First-principles data

W2Rh3B5 in Imm2, No. 44 / DFT-r2SCAN / mean Bader charge (W): 1.15 e / mean Bader charge (Rh): -0.35 e / mean Bader charge (B): -0.25 e
LaNiGaN in P4/nmm, No. 129 / DFT-r2SCAN / unscreened plasma energy of free electrons: 3.83 eV / least unscreened plasma energy over polarisations: 3.19 eV / lowest plasmon: 11.14 eV / sunlight absorbed by an opaque piece: 58 % / daylight through a 10 nm film: 45 % / width of hyperbolic range: 0.00 eV